First-principles data

monoclinic LaAlTa2S8 (Cm) | PET-OMat-S (machine-learned potential) | lowest optical phonon at the zone centre (negative if imaginary): -26.54 cm⁻¹
trigonal ordered InSe0.25S0.75 (P-3m1), +2% (0001) biaxial strain | LDA (remark: doubtful: the gap is so narrow that the bands may be crossed or inverted) | theoretical band gap: 0.1 eV
monoclinic W3GeSi5 (Cm) | r2SCAN | theoretical band gap: 0.0 eV
half-Heusler ZrCoAs | PBE | elastic constant C44: 77.92 GPa | Poisson's ratio (Hill average): 0.271 | longitudinal speed of sound in a polycrystal: 5.905 km/s | transverse speed of sound in a polycrystal: 3.309 km/s | elastic Debye temperature: 430.1 K
hexagonal AgAu4Pd (P-6m2), at 12 gigapascals | r2SCAN | theoretical band gap: 0.0 eV
monoclinic Hf3SnO8 (C2/m) | r2SCAN | mean distance from the Hf site to its 6 nearest neighbours: 2.080 Å
Pb2ZrTiO6 (I4mm) | PET-MAD-S 1.6 (machine-learned potential) | volume: 14 Å³/atom
hexagonal WZrS2Te2 (P-6m2) | LDA | density of states within about 0.2 eV of the Fermi level: 0.509 states/eV per atom
cubic HgY (Pm-3m), lattice fixed to that of MgY | MACE-MPA-0 (machine-learned potential) | shear modulus (Hill average): 19.37 GPa | Young's modulus (Hill average): 50.90 GPa | elastic constant C11: 66.54 GPa | elastic constant C12: 35.04 GPa | elastic constant C44: 22.24 GPa | Poisson's ratio (Hill average): 0.314
cubic Mo2Ni (Fm-3m), at 3 gigapascals | LDA | lattice constant a: 5.626 Å | density: 9.346 g/cm³ | mean distance to the nearest neighbour: 2.436 Å | mean distance from the Ni site to its 8 nearest neighbours: 2.436 Å
orthorhombic KSn3P3 (Pnma), under uniaxial strain of -3.6% in the [010] direction | PET-MAD-S 1.6 (machine-learned potential) | volume: 29 Å³/atom
hexagonal TiWN2 (P-6) | r2SCAN | density: 10.23 g/cm³ | mean distance to the nearest neighbour: 2.022 Å | lattice constant a: 5.095 Å | lattice constant c: 5.626 Å | mean distance from the Ti site to its first shell of neighbours: 2.094 Å
VMoSeTe3, nanosheet, +2.4% equibiaxial in-plane strain | PBEsol | mean distance to the nearest neighbour: 2.600 Å | height between the outermost atoms: 3.585 Å | shortest distance from V to its first shell of neighbours: 2.476 Å | longest distance from V to its first shell of neighbours: 2.712 Å
trigonal ordered CdS0.5Te0.5 (P3m1) | r2SCAN0 | theoretical band gap: 1.9 eV
VNiSi (F-43m) | r2SCAN | volume: 13 Å³/atom
spinel MnCr2O4 | PBE | density: 4.891 g/cm³ | mean distance to the nearest neighbour: 2.010 Å | lattice constant a: 8.460 Å | mean distance from the Mn site to its 4 nearest neighbours: 2.030 Å [observed: density 4.97 g/cm³ (cubic, 293 K), a = 8.453 Å (spinel)]